Simulation summary

When a neutral Ti-on-Nb antisite in TiNbMoGa (space group P4mm) (32-atom cell) is calculated with r2SCAN+SOC, the N(E) within ~0.4 eV of EF is 0.500 states/eV per atom. When N_i^{×} in Ca2PtAu (space group Fm-3m) (32-atom cell) is calculated with r²SCAN, the N(E) within ~0.4 eV of EF is 0.399 states/eV per atom. When W_i^{×} in W2N3 (space group Cm) (30-atom cell) is calculated with GGA-PBEsol (remark: doubtful: the average over energy may be far from the value at the Fermi level itself, and can even change the other way), the N(E) within ~0.4 eV of EF is 0.239 states/eV per atom. We ran HSE on Mn2Fe4CoNi4Pd (space group Pmm2) and found that its N(E) within ~0.4 eV of EF is 0.332 states/eV per atom, its spin polarization near the Fermi level is -37.92 % and its maximum site-projected spin moment is 3.966 μ_B. When Ga substituting for Pd in B2 PdAl (space group Pm-3m) (6.25% Ga) is calculated with r2SCAN+SOC, the N(E) within ~0.4 eV of EF is 0.286 states/eV per atom. When Si_Ga (site 1 of 3) in Sr2Cu3Ga4Ge (space group P-4m2) (12.5% Si) is calculated with GGA-PBEsol, the N(E) within ~0.4 eV of EF is 0.391 states/eV per atom. We ran HSE on TiPtCu4 (space group F-43m) and found that its N(E) within ~0.4 eV of EF is 0.314 states/eV per atom. We ran r²SCAN on Ru4Al3B2 (space group P4/mmm) and found that its N(E) within ~0.4 eV of EF is 0.255 states/eV per atom. We ran GGA-PBEsol on YZr2Zn (space group P4mm) and found that its N(E) within ~0.4 eV of EF is 1.063 states/eV per atom. When a neutral Cu-on-Pd antisite (site 3 of 5) in TaPd14Cu (space group P4/mmm) (32-atom cell) is calculated with r²SCAN, the N(E) within ~0.4 eV of EF is 0.916 states/eV per atom. We ran LDA on NbSe2 (space group P6_3/mmc) and found that its N(E) within ~0.4 eV of EF is 0.634 states/eV per atom. When Ti3Ni13 (space group P-6m2) is calculated with WC, the N(E) within ~0.4 eV of EF is 1.094 states/eV per atom, the spin polarization near the Fermi level is -18.60 % and the maximum site-projected spin moment is 0.540 μ_B. When CuInHfO4 (space group Pmc2_1) is calculated with AM05, the N(E) within ~0.4 eV of EF is 0.217 states/eV per atom. We ran TM on β1-Cu3Al (space group Fm-3m) and found that its N(E) within ~0.4 eV of EF is 0.277 states/eV per atom. We ran optB86b-vdW on Ag9Cu (space group P2/m) and found that its N(E) within ~0.4 eV of EF is 0.256 states/eV per atom. We ran GGA-PBEsol on V_Fr^{×} in Fr2KAgF6 (space group Fm-3m) (30-atom cell) (remark: doubtful: the average over energy may be far from the value at the Fermi level itself, and can even change the other way) and found that its N(E) within ~0.4 eV of EF is 0.552 states/eV per atom. We ran GGA-PBEsol on Ag_Pd^{×} (next to 6 Ag, 4 Pd and 2 Sn) in Pd6Ag5Sn (space group P2/m) (24-atom cell) and found that its N(E) within ~0.4 eV of EF is 0.283 states/eV per atom. We ran r²SCAN on V_Y^{×} (next to 7 Pd, 6 Y and 1 Zn) in Y3Pd2Zn (space group P-3m1) (36-atom cell) and found that its N(E) within ~0.4 eV of EF is 0.644 states/eV per atom. When Mg3YSc3 (space group P63/m) is calculated with OFR2, the N(E) within ~0.4 eV of EF is 1.379 states/eV per atom. We ran SCAN+rVV10 on Sn substituting for Al in TaCo2Al (space group Fm-3m) (1 in 8) and found that its N(E) within ~0.4 eV of EF is 0.178 states/eV per atom, its spin polarization near the Fermi level is 98.07 %, its net spin magnetic moment per cell is 17 μ_B and its maximum site-projected spin moment is 1.214 μ_B. When N_i^{×} in ordered Ba0.5Sr0.5 (space group P6_3/mmc) (36-atom cell) is calculated with r2SCAN+SOC, the N(E) within ~0.4 eV of EF is 1.409 states/eV per atom. We ran r²SCAN on Cl_O (site 3 of 3) in CaNb3O6 (space group Immm) (1 in 24) and found that its N(E) within ~0.4 eV of EF is 0.312 states/eV per atom. We ran optB88-vdW on Ag substituting for Mg in BaCa2Mg2Sn2 (space group R-3m) (1 in 8) and found that its N(E) within ~0.4 eV of EF is 0.229 states/eV per atom. We ran TM on Pb substituting for Al (site 2 of 6) in AgCu3Al6 (space group P3m1) (1 in 18) and found that its N(E) within ~0.4 eV of EF is 0.307 states/eV per atom. When Mg2HfZrRh2Ga2 (space group P-4m2) is calculated with rSCAN, the N(E) within ~0.4 eV of EF is 0.421 states/eV per atom. We ran r²SCAN on YCo3Cu2 (space group P6/mmm) and found that its N(E) within ~0.4 eV of EF is 0.652 states/eV per atom, its spin polarization near the Fermi level is -43.28 % and its maximum site-projected spin moment is 1.703 μ_B. We ran optB88-vdW on A15 V3Ir and found that its N(E) within ~0.4 eV of EF is 0.851 states/eV per atom. When Cu_Mn^{×} in Y2MnCuC (space group P4/mmm) (30-atom cell) is calculated with r²SCAN (remark: not the ground state), the N(E) within ~0.4 eV of EF is 0.518 states/eV per atom, the spin polarization near the Fermi level is -2.81 %, the net spin magnetic moment per cell is 13.03 μ_B and the maximum site-projected spin moment is 3.081 μ_B. When Ga substituting for Pt in Pt2Si (space group I4/mmm) (12.5% Ga) is calculated with HISS, the N(E) within ~0.4 eV of EF is 0.260 states/eV per atom. When Ba substituting for Sr (9-fold site) in Sr4Nb3O10 (space group I4/mmm) (1 in 8) is calculated with HSE, the N(E) within ~0.4 eV of EF is 0.182 states/eV per atom. When Y_Pd in Pd2In3 (space group P-3m1) (5.56% Y) is calculated with GGA-PBEsol, the N(E) within ~0.4 eV of EF is 0.332 states/eV per atom. When Cd substituting for Cu (next to 3 Ag, 3 Co and 6 Cu) in CoAg2Cu (space group P3m1) (16.7% Cd) is calculated with GGA-PBEsol, the N(E) within ~0.4 eV of EF is 0.604 states/eV per atom, the spin polarization near the Fermi level is -49.99 %, the net spin magnetic moment per cell is 9.854 μ_B and the maximum site-projected spin moment is 1.776 μ_B.